We ran r2SCAN on the recoil ejection of HfCl from the surface of chlorinated monoclinic HfO2(-111), with 2.3 terminal Cl and 6.9 bridging Cl per nm² (kick along the outward normal to the group HfCl as a whole with ligands that it shared with its neighbours, which has 4 Hf-O, 2 Hf-Cl and 2 Cl-Hf bonds to the surface and whose Hf lies 2.16 Å below the highest atom, 1.31 nm² cell at 0 K) (remark: not checked against measurements) and found that its ΔE for removal of neutral HfCl to infinity (all atoms frozen) is 18.97 eV.
When a Zn atom (bonded to 6 O; to 5 O without the defect; 3.52 Å from the defect) at interstitial H (charge -1; as a hydroxyl; nearest metals Ga at 2.3 Å, Ga at 2.6 Å, Ga at 2.7 Å, Zn at 3.0 Å and Ga at 3.2 Å) in amorphous Ga-Zn mixed oxide with a molar Ga-to-Zn ratio of 5:1 is calculated with r2SCAN (remark: such values missed their lab check; a learned potential made the glass; metals trap two of the electrons; includes a lasting rearrangement of the glass), the ⁶⁷Zn quadrupolar coupling constant C_Q is -32.0 MHz and the quadrupolar asymmetry parameter η_Q is 0.11.
We ran HISS on Al on Si's site near the interface of SiO2 on the polar faces of 4H-SiC (1.4 Å into the 4H-SiC from interface 2, the C face, (000-1), of 4H-SiC against SiO2, at a site bonded to 4 C, Fermi level at the VBM of 4H-SiC, against fcc Al and Si) (remark: one site in one model; a hybrid's energy for a metal is a doubtful reference; not checked against measurements) and found that its formation energy of the 0 charge state is 1.84 eV and its formation energy of the -1 charge state is 2.94 eV.
When the transition state for F diffusion into Ti(0001) (1.9 F atoms/nm², between its most stable site on the surface and that up to 2.15 Å deep) is calculated with rev-vdW-DF2 (remark: magnetic, but relaxed without spin), the z(F) − z(top atoms of clean surface) is -0.51 Å, the d_min(F–Ti) is 2.03 Å and the Bader charge on F is -0.92 e.
When an extra W atom in organosilicate glass (SiCOH) with two methyl groups to three Si (Fermi level at mid-gap) is calculated with DD-PBE0 on r2SCAN geometries (remark: not checked against measurements; the glass is a bond-switching model; a higher charge may be more stable; no lower charge was tried; this method may prefer other sites), the lowest-energy charge state is 1 e.
We ran rev-vdW-DF2//r2SCAN+rVV10 on the reaction Hf(NEtMe)4 → Hf(NEtMe)3* + NEtMe* (dissociative adsorption) on clean (10-10) facet of wurtzite-phase ZnO (1.34 nm² cell) (remark: r2SCAN+rVV10 missed its lab check on barriers; a higher saddle may lie on the way; a lower path may exist; crowded by its periodic images; other bonds change too; the saddle covers only a later part of the step; the saddle covers only part of the step) and found that its E_a,rev (from an intermediate) is 0.49 eV.
When an O atom (bonded to 2 In and 1 Ga; 3.11 Å from the defect) at an O vacancy with one H 3.6 Å away (charge -1; as H on metal; the missing O was bonded to 3 In; the metals nearest to the vacant site are Ga at 1.7 Å, In at 1.7 Å, In at 2.3 Å, In at 3.1 Å and In at 3.1 Å) in amorphous In-Ga-Zn-O (In:Ga:Zn = 3:1:1) is calculated with r2SCAN (remark: such values missed their lab check; a learned potential made the glass; it may ionize in a larger cell; metals trap two of the electrons, and in HSE06 such forms are almost never as stable as charge +1), the C_Q(¹⁷O) is 5.00 MHz and the quadrupolar asymmetry parameter η_Q is 0.60.
We ran r2SCAN+rVV10//rev-vdW-DF2 on the reaction cyclo[CH2CH2CH2CH2CH2]* → cyclo[CH2CH2CH2CH2CH]* + H* on Al-terminated D023-ZrAl3(110) (remark: not checked against measurements) and found that its ΔE_r (each adsorbed species calculated separately) is 0.20 eV.
When an added F atom (bonded to 2 Zn at 2.07 to 2.10 Å and 1 In at 2.10 Å; 2.5 Å into the amorphous InGaZn4O7 from the interface) at an O vacancy with added 2 F (charge 0; 1.3 Å into the amorphous InGaZn4O7 from the interface) in a stack of amorphous HfO2 on amorphous InGaZn4O7 is calculated with r2SCAN ΔSCF on HSE06 geometries (remark: atoms' shifts narrowly missed their lab check; one small model of the interface), the XPS binding energy of F 1s from the valence-band edge of amorphous InGaZn4O7, with single-line calibration to experiment is 683.39 eV.
We ran G0W0@ωB97X-D3(BJ)//ωB97X-D3(BJ) on gaseous Al(hfac) (name: (hexafluoroacetylacetonato)aluminium) (remark: not checked against measurements) and found that its BE of occupied level 20 (levels counted from the highest, degeneracies grouped) is 24.4 eV, its BE of occupied level 21 (levels counted from the highest, degeneracies grouped) is 25.2 eV, its BE of occupied level 22 (levels counted from the highest, degeneracies grouped) is 26.4 eV, its BE of occupied level 23 (levels counted from the highest, degeneracies grouped) is 33.5 eV and its BE of occupied level 24 (levels counted from the highest, degeneracies grouped) is 38.8 eV.
We ran HSE06-D3(BJ)//r2SCAN+rVV10 on the reaction Al* + 3 F* + 2 PEt3(g) → Al vacancy + AlF3(PEt3)2(g) at a top Al atom (originally bonded to 6 F) on sixfold-coordinated site on the α-AlF3 (01-12) surface (1.92 nm² cell) (remark: not checked against measurements) and found that its overall reaction energy, normalised to the number of atoms removed is 2.88 eV.
We ran PBE0-D3(BJ)//ωB97X-D3(BJ) on the gas-phase oxidative addition of SiH2Cl2 to the rhodium complex Rh(hfac)(CO)2, yielding RhH(SiHCl2)(hfac)(CO)2 (hfac: hexafluoroacetylacetonate) (remark: the same calculation in ωB97M-V missed its lab check on transition metals' reaction enthalpies) and found that its enthalpy change from reactants to products at 298 K is -9.2 kJ mol⁻¹.